Q: What does PET-OMAD-S (machine-learned potential) give for a nanosheet of Pt3S3TeSe2 (remark: doubtful: the cell and its end members may not have kept one structure)?
A: The mixing enthalpy ΔH_mix with respect to PtSSe and PtSTe in the same 2D structure is 0.885 meV per atom.

Task: estimate the PBEsol result for a nanosheet of ordered PtSTe0.5Se0.5 (remark: doubtful: the cell and its end members may not have kept one structure).
Answer: mixing enthalpy ΔH_mix with respect to PtSSe and PtSTe in the same 2D structure 0.460 meV per atom